Simulation summary

| compound | symmetry | theory | remark | mixing energy relative to Sc6GaTe2 and Zr6GaTe2 in the P-62m structure [meV/atom] |
|---|---|---|---|---|
| Zr4Sc2GaTe2 | Amm2 | PW91 | doubtful: it includes the strain energy of another functional's geometry | -18.87 |
| Zr5ScGaTe2 | Amm2 | DFT (PBE) | doubtful: it includes the strain energy of another functional's geometry | -17.62 |